{"compound": "TiNbN2", "space_group": "P4/mmm", "system": "-0.5% uniaxial strain along [110]", "method": "PET-MAD-S 1.6 (machine-learned potential)", "energy relative to the unstrained cell [meV/atom]": 0.428, "uniaxial stress, positive in tension [GPa]": -2.677}
{"compound": "α-silicon nitride", "space_group": "P31c, trigonal", "system": "biaxial ε∥ = -1%, (0001) plane", "method": "MACE-MPA-0 (machine-learned potential)", "energy relative to the unstrained cell [meV/atom]": 3.146, "mean in-plane stress, positive in tension [GPa]": -4.753}
{"compound": "InAl2N3", "space_group": "Cmc21", "system": "-1% biaxial strain in the (001) plane", "method": "PET-OMat-S (machine-learned potential)", "energy relative to the unstrained cell [meV/atom]": 2.966, "mean in-plane stress, positive in tension [GPa]": -3.948}
{"compound": "GeHf5N8", "space_group": "I-4, tetragonal", "system": "under biaxial strain of +2% in the (001) plane, other dimensions fixed", "method": "DFT-PBE", "energy relative to the unstrained cell [meV/atom]": 8.367, "mean in-plane stress, positive in tension [GPa]": 5.250}
{"compound": "GeSi4", "space_group": "R3m, rhombohedral", "system": "biaxial ε∥ = +1%, (10-10) plane", "method": "Tersoff (force field)", "energy relative to the unstrained cell [meV/atom]": 2.355, "mean in-plane stress, positive in tension [GPa]": 1.825}
{"compound": "Pb3Zr2TiO9 (lead zirconium titanium oxide)", "space_group": "Pm, monoclinic", "system": "under biaxial strain of +2% in the (001) plane, other dimensions fixed", "method": "DFT-PBEsol", "energy relative to the unstrained cell [meV/atom]": 8.324, "mean in-plane stress, positive in tension [GPa]": 4.660}
{"compound": "FeBiI (iron bismuth iodide)", "space_group": "Pmn2_1, orthorhombic", "system": "-0.75% [001] uniaxial strain", "method": "PET-OMat-S (machine-learned potential)", "energy relative to the unstrained cell [meV/atom]": 0.514, "uniaxial stress, positive in tension [GPa]": -0.871}
{"compound": "Ag5Cl3I2", "space_group": "Immm", "system": "+2% biaxial strain in the (001) plane", "method": "DFT-PBEsol", "energy relative to the unstrained cell [meV/atom]": 2.914, "mean in-plane stress, positive in tension [GPa]": 1.042}
{"compound": "A15 trivanadium silicide", "space_group": "Pm-3n, cubic", "system": "biaxial ε∥ = -1%, (001) plane", "method": "MACE-MPA-0 (machine-learned potential)", "energy relative to the unstrained cell [meV/atom]": 2.465, "mean in-plane stress, positive in tension [GPa]": -3.271}
{"compound": "LuSc2N3", "space_group": "Immm", "system": "+0.8% uniaxial strain along [001]", "method": "WC", "energy relative to the unstrained cell [meV/atom]": 0.913, "uniaxial stress, positive in tension [GPa]": 3.044}
{"compound": "alpha-NaS", "space_group": "P-62m", "system": "-3% uniaxial strain along [1-100]", "method": "PET-MAD-S 1.6 (machine-learned potential)", "energy relative to the unstrained cell [meV/atom]": 2.597, "uniaxial stress, positive in tension [GPa]": -1.277}
{"compound": "GaIn3O6", "space_group": "Pm", "system": "+2% uniaxial strain along [100]", "method": "DFT-PBEsol", "energy relative to the unstrained cell [meV/atom]": 2.264, "uniaxial stress, positive in tension [GPa]": 3.062}